DFT results

crystal & functional & remark & result \\
\hline
single Ti adatom at a close-packed step of fcc Co(100) & transition-state theory on r2SCAN+rVV10 with RPBE's prefactor & this method missed its lab check on barriers; only a scale, as the barrier is under 3 kT & step-edge diffusion hop rate per path along the lower side of the step at 250 °C 1.7e+11 s⁻¹; step-edge diffusion hop rate per path along the lower side of the step at 400 °C 3.1e+11 s⁻¹ \\
isolated Nb adatom at the B-type step (triangular microfacet) on Ir(111) & transition-state theory on PBEsol with r2SCAN+rVV10's prefactor & the same calculation in r2SCAN+rVV10 missed its lab check on barriers & step-edge diffusion hop rate per path along the lower side of the step at 25 °C 0.64 s⁻¹; step-edge diffusion hop rate per path along the lower side of the step at 100 °C 200 s⁻¹; step-edge diffusion hop rate per path along the lower side of the step at 250 °C 140000 s⁻¹; step-edge diffusion hop rate per path along the lower side of the step at 400 °C 5.5e+06 s⁻¹ \\
a single Pd adatom at an A step (with a square microfacet) of Al(111) & transition-state theory on PBEsol with r2SCAN+rVV10's prefactor & the same calculation in r2SCAN+rVV10 missed its lab check on barriers; the adatom is metastable, as it's lower once it enters or rearranges the surface & step-edge diffusion hop rate per path along the lower side of the step at 25 °C 120 s⁻¹; step-edge diffusion hop rate per path along the lower side of the step at 100 °C 15000 s⁻¹; step-edge diffusion hop rate per path along the lower side of the step at 250 °C 3.8e+06 s⁻¹; step-edge diffusion hop rate per path along the lower side of the step at 400 °C 8.1e+07 s⁻¹ \\
isolated Mg adatom at the B-type step (triangular microfacet) on Pt(111) & transition-state theory on PBEsol & the same calculation in r2SCAN+rVV10 missed its lab check on barriers & step-edge diffusion hop rate per path along the lower side of the step at 25 °C 2.2e+08 s⁻¹; step-edge diffusion hop rate per path along the lower side of the step at 100 °C 1.4e+09 s⁻¹; step-edge diffusion hop rate per path along the lower side of the step at 250 °C 1.2e+10 s⁻¹; step-edge diffusion hop rate per path along the lower side of the step at 400 °C 3.9e+10 s⁻¹ \\
a single Au adatom at an A step (with a square microfacet) of Zr(0001) & transition-state theory on RPBE with PBEsol's prefactor & the same calculation in r2SCAN+rVV10 missed its lab check on barriers; the program warned about an electronic state; the slab's magnetism may be an artefact & step-edge diffusion hop rate per path along the lower side of the step at 25 °C 1.1e+06 s⁻¹; step-edge diffusion hop rate per path along the lower side of the step at 100 °C 1.9e+07 s⁻¹; step-edge diffusion hop rate per path along the lower side of the step at 250 °C 5e+08 s⁻¹; step-edge diffusion hop rate per path along the lower side of the step at 400 °C 3.1e+09 s⁻¹ \\